CuScSn (No. 186)
functional: LDA
volume per atom: 17.9 Å3/atom